Computed values

formula  case  functional  remark  result
bare α-Al2O3(0001)  reaction SiH2(NHtBu)2 → SiH2(NHtBu)* + NHtBu* (dissociative adsorption), 1.37 nm² cell  rev-vdW-DF2//r2SCAN+rVV10  not checked against measurements; includes a rearrangement of the surface; that state lies past the path's highest saddle  adsorption energy E_ads of the reactant (negative = exothermic) -3.04 eV
H-terminated Si(110) (one H per surface Si atom)  etch step (*Si)(*SiH)2SiI + HI(g) → (*SiH)2SiI2 + *SiH (HI breaking the Si-Si back bond), 1.25 nm² cell  HSE06-D3(BJ)//r2SCAN+rVV10 with a CCSD(T) cluster correction  not checked against measurements  adsorption energy E_ads before reaction (negative = exothermic) -0.23 eV; E_rxn (product minus isolated reactants) -0.29 eV
clean m-HfO2(-111)  reaction SiH3(NSi2H6) → SiH3* + NSi2H6* (dissociative adsorption), 1.31 nm² cell  HSE06-D3(BJ)//r2SCAN+rVV10  not checked against measurements  adsorption energy E_ads of the reactant (negative = exothermic) -2.07 eV; relative energy of the product (non-interacting reactants taken as zero) -2.55 eV
alpha-cristobalite SiO2 (101) surface, single silanol coverage 4.9 /nm²  reaction O-TaCl4* + AlHMe2 → O-TaHCl3* + AlMe2Cl (ligand swap with a co-reactant; following O-H* + TaCl5 → O-TaCl4* + HCl; the grafted Ta is bonded to one O and one OH of the surface), 1.63 nm² cell  HSE06-D3(BJ)//r2SCAN+rVV10  not checked against measurements; that state lies past the path's highest saddle  E_ads before reaction (negative = bound) -1.61 eV
β-Si3N4(0001) (Cl: 6.0 nm⁻², NH: 6.0 nm⁻²)  etch step (*N)2(*NH)SiCl + HF(g) → (*N)2SiClF + *NH2 (HF breaking the Si-N back bond (to *NH)), 1.50 nm² cell  RPBE//r2SCAN+rVV10  not checked against measurements  adsorption energy E_ads before reaction (negative = exothermic) 0.00 eV
GaN(0001) with 3 Cl per 4 outermost Ga atoms  ligand transfer Cl* + Hacac → acac* + HCl, which hands acac to a top Ga atom (originally bonded to 3 N and 2 Cl), 1.05 nm² cell  ωB97M-V//r2SCAN+rVV10  not checked against measurements; the polar slab has an unscreened field  E_ads before reaction (negative = bound) -0.50 eV
hydrogen-terminated Ge(110) surface  reaction GeH3SiH3(g) + H* → GeH3* + SiH4(g) (exchange with a surface group; the molecule's Ge atom gives one of its own H atoms to the leaving group, and takes the surface's) at a surface Ge atom, 1.36 nm² cell  ωB97M-V//r2SCAN+rVV10  not checked against measurements  E_ads before reaction (negative = bound) -0.31 eV; ΔE_rxn from the separated reactants to the separated products -0.41 eV; reaction energy from separated reactants to adsorbed products, before desorption -0.59 eV; energy required to desorb the gaseous product 0.18 eV
InF3(01-12) surface  ligand transfer F* + HI → I* + HF, which hands I to a top In atom (originally bonded to 6 F), 1.17 nm² cell  rev-vdW-DF2//r2SCAN+rVV10  not checked against measurements  E_ads before reaction (negative = bound) -0.37 eV; ΔE_rxn (separated reactants → separated products) -0.66 eV; reaction energy from the separated reactants to the adsorbed products, before desorption -1.07 eV; E_des(product) 0.41 eV
bare (001) surface of monoclinic ZrO2  etch step *ZrF3 + HF(g) → *ZrF3-F + H (on 1 F) (HF splitting its H-F bond; once the site has reacted with 3 HF), 1.07 nm² cell  HSE06-D3(BJ)//r2SCAN+rVV10  not checked against measurements; the surface is metastable, as it has a lower form  adsorption energy E_ads before reaction (negative = exothermic) -0.63 eV; energy change for the same dissociation from isolated reactants to the lowest-energy product found, in any bonding arrangement 0.05 eV
4H-SiC(000-1) surface with each topmost C atom terminated by one F atom  etch step (*Si)3CF + HF(g) → (*Si)2CHF + *SiF (HF breaking the C-Si back bond), 0.98 nm² cell  rev-vdW-DF2//r2SCAN+rVV10  not checked against measurements; on the hexagonally stacked one of this polytype's two terraces  adsorption energy E_ads before reaction (negative = exothermic) -0.08 eV